{"compound": "4H-SiC", "space_group": "P63mc", "system": "B on C's site next to B on C's site", "method": "HSE06 hybrid DFT", "transition level above valence band (+1/0) [eV]": 0.03, "transition level below conduction band (+1/0) [eV]": 3.11, "transition level above valence band (0/-1) [eV]": 1.09, "transition level below conduction band (0/-1) [eV]": 2.05, "transition level above valence band (-1/-2) [eV]": 1.58, "transition level below conduction band (-1/-2) [eV]": 1.56}
{"compound": "InSb(P₂O₇)₂ (010)", "space_group": "#33", "system": "O termination above O and PO, from the bulk band edges", "method": "r2SCAN meta-GGA", "ionization potential [eV]": 10.25}